Simulation summary

Formula; Symmetry; Functional; Remark; Result; experimental value
tetragonal Ba2MgAg3Al4; No. 115; r²SCAN; -; "interband ε_2 at 3 eV 7.8; interband ε_2 at 5 eV 4.1"; -
hexagonal SrPtGe; No. 187; r²SCAN; -; electronic density of states at the Fermi level N(E_F) 0.72 per eV per atom; -
tetragonal Sr2Rh3CuAs4; No. 115; r²SCAN; -; "absorption cross section per unit volume of a small sphere in water from 400 to 700 nm 31 μm²/μm³; absorption cross section per unit volume of a small sphere in water from 700 to 1350 nm 6.7 μm²/μm³"; -
BaAl2Sb2; R-3m; r2SCAN+rVV10; -; "Re(ε) at 633 nm 16; imaginary relative permittivity (2nk) at 633 nm 7.6"; -
tetragonal LaNiSb2; No. 139; r²SCAN; -; "absorption cross section per unit volume of a small sphere in water from 400 to 700 nm 19 μm²/μm³; absorption cross section per unit volume of a small sphere in water from 700 to 1350 nm 5.9 μm²/μm³"; -
monoclinic C15H20BrNO3; No. 4; r2SCAN+rVV10; -; "electric field gradient V_zz at N 10.7 ×10²¹ V/m²; EFG asymmetry parameter η at the N site 0.91; N NQCC (absolute value) 5.30 MHz; position of the highest-frequency peak in the nitrogen NQR spectrum 5.18 MHz; electric field gradient V_zz at Br 74.1 ×10²¹ V/m²; EFG asymmetry parameter η at the Br site 0.11"; -
orthorhombic Ti3Pd2Cu; No. 65; r²SCAN; -; average volume per atom 15 Å^3/atom; -
trigonal Cr5S6; -; r²SCAN; -; "interband ε_2 at 0.5 eV 32; interband ε_2 at 0.75 eV 18; interband ε_2 at 1 eV 11; interband ε_2 at 1.25 eV 6.9; interband ε_2 at 1.5 eV 5.8; interband ε_2 at 2 eV 7.4"; -
orthorhombic UWC2; No. 62; r²SCAN; metallic, and in good metals electrons carry most of the heat; "K/G 1.65; longitudinal elastic wave velocity (v_l) 5.61 km s⁻¹; shear wave velocity 3.25 km s⁻¹; mean sound velocity v_m 3.61 km s⁻¹; Debye temp. 460 K; κ_L,min 1.2 W m⁻¹ K⁻¹"; -
SrAuGa; P-6m2; r²SCAN; -; "interband ε_2 at 3 eV 2.7; interband ε_2 at 5 eV 5.7"; -
tetragonal La4Cu3Sb8; No. 121; r2SCAN+rVV10; -; "La 5d projected DOS at the Fermi level (states/eV per La atom) 0.23; La 4f projected DOS at the Fermi level (states/eV per La atom) 0.098; Cu 3d projected DOS at the Fermi level (states/eV per Cu atom) 0.12; Sb 5s projected DOS at the Fermi level (states/eV per Sb atom) 0.029; Sb 5p projected DOS at the Fermi level (states/eV per Sb atom) 0.38"; -
rhombohedral Ta2Nb5Ni6; No. 166; r²SCAN; -; "Ni NQCC (absolute value) 3.64 MHz; position of the highest-frequency peak in the nickel NQR spectrum 1.89 MHz"; -
tetragonal Tl2PaNpO6; No. 139; r²SCAN; -; m(Np) 1.81 Bohr magnetons; -
monoclinic Mg2RhAu6; No. 12; r²SCAN; -; "shear modulus 36.2 GPa; Young's modulus (Y) 99.8 GPa; Poisson's ratio ν 0.38; crystal density 14.6 g/cc; inverse volume compressibility 134 GPa; A^U 0.78"; -
gamma-Ti3O5; -; r2SCAN+U; -; "shear modulus 87.1 GPa; Young's modulus (Y) 227 GPa; Poisson's ratio ν 0.30; crystal density 4.26 g/cc; inverse volume compressibility 190 GPa; A^U 0.31"; density 4.35 g/cm³ (γ, monoclinic, X-ray density)
monoclinic Hf4InN; No. 10; r²SCAN; -; "C44 77.8 GPa; C55 36.8 GPa; C66 70.8 GPa; C15 -18.9 GPa; C25 12.3 GPa; C35 4.6 GPa"; -
SrPt6Ga12; R-3m; r²SCAN; -; "electric field gradient V_zz at Sr -3.09 ×10²¹ V/m²; EFG asymmetry parameter η at the Sr site 0.00; Sr NQCC (absolute value) 22.8 MHz; position of the highest-frequency peak in the strontium NQR spectrum 3.80 MHz"; -
tetragonal Ag2CuSiTe4; No. 82; r2SCAN+rVV10; -; "interband ε_2 at 3 eV 5.7; interband ε_2 at 5 eV 8.6"; -
monoclinic Sr2ScUO6; No. 14; r2SCAN+U; -; "Sc NQCC (absolute value) 2.68 MHz; position of the highest-frequency peak in the scandium NQR spectrum 0.568 MHz"; -
orthorhombic Hf3Rh4Si4; No. 71; r²SCAN; -; "electron occupation of the 5d subshell per hafnium atom 3.1; band center ε_5d − E_F of occupied Hf states -2.92 eV; electron occupation of the 4d subshell per rhodium atom 8.3; band center ε_4d − E_F of occupied Rh states -3.33 eV; electron occupation of the 3p subshell per silicon atom 2.9; band center ε_3p − E_F of occupied Si states -4.02 eV"; -
triclinic KGe2VCl8; No. 2; r2SCAN+U+rVV10; -; "conduction-band density-of-states effective mass 4.9 m_0; conduction-band effective DOS at 300 K 2.7e+20 cm^-3; separation between the lowest conduction band and the next one of the same spin 1.18 eV; separation between the spin-up and spin-down conduction band minima 1.20 eV; m_h 2.7 m_0; hole DOS mass m_dh 2.4 m_0"; -
monoclinic Sr2Ni(PO4)2; No. 14; r2SCAN+U; -; "average Sr Bader charge 1.69 e; average Ni Bader charge 1.40 e; average P Bader charge 3.86 e; average O Bader charge -1.56 e"; -
monoclinic TaNi2Pt8; No. 12; r²SCAN; -; "Ni NQCC (absolute value) 16.6 MHz; position of the highest-frequency peak in the nickel NQR spectrum 8.82 MHz"; -
RbTlCuBr4; P-1; r2SCAN+rVV10 shifted to the HSE06 gap; -; "RI at 589 nm (48° from the c axis) 1.81; refractive index at 589 nm in a direction 30° from the b axis 2.12; refractive index n for 589 nm light polarised nearly normal to the b–c plane 3.47"; -